First-principles data

r²SCAN run on hexagonal ordered Ta0.5Nb0.5C (P63/mmc) finished: formation energy from the elements = -0.69 eV per atom
r²SCANh run on monoclinic Sr8CrHf7N16 (C2/m) finished: formation energy from the elements = -1.44 eV per atom
rev-vdW-DF2 run on MgCd2ZnTe4 (I-4) finished: formation energy from the elements = -0.51 eV per atom
r²SCAN run on tetragonal LaZr4N5 (I4/m) finished: formation energy from the elements = -1.74 eV per atom
r²SCAN run on Mn5Al8 (I-43m) finished: formation energy from the elements = -0.28 eV per atom [measured: Mn5Al8 (R3m): formation enthalpy = -40.8 kcal/mol (298 K)]
r²SCAN run on B8 aluminum arsenide finished: formation energy from the elements = -0.31 eV per atom [measured: AlAs (F-43m): formation enthalpy = -120 kJ/mol]
r²SCAN run on monoclinic NaCH2ON5·2H2O (C2/c) finished: formation energy from the elements = -0.50 eV per atom
r²SCAN run on rhombohedral Ti5Re4Zn (R-3m) finished: formation energy from the elements = -0.41 eV per atom
HSE06+D3 run on orthorhombic BaZnTe2O7 (Ama2) finished: formation energy from the elements = -1.64 eV per atom
r²SCAN run on triclinic K3SnO3(NH2) (P-1) finished: formation energy from the elements = -1.22 eV per atom
HSE06+D3 run on NbMo7F48 (Immm) finished: formation energy from the elements = -2.44 eV per atom
r²SCAN+rVV10 run on tetragonal AgHg2InTe4 (I-42m) finished: formation energy from the elements = -0.24 eV per atom
r²SCAN0 run on Y16Al15TiO48 (P-1) finished: formation energy from the elements = -3.70 eV per atom
r²SCAN+U run on Nb3VO8 (Cmmm) finished: formation energy from the elements = -2.87 eV per atom
r²SCAN run on monoclinic Mn2Fe3Ga3 (Cm) finished: formation energy from the elements = -0.11 eV per atom
r²SCAN run on hexagonal Zr36CrGe17N18 (P-6m2) finished: formation energy from the elements = -1.25 eV per atom